| Formula | Symmetry | Method | ε_elec from r2SCAN |
|---|---|---|---|
| Na5B3O6(C2O4) | P-1 | r2SCAN | 2.18 |
| NaSbF₆ | Fm-3m, cubic | r2SCAN | 1.71 |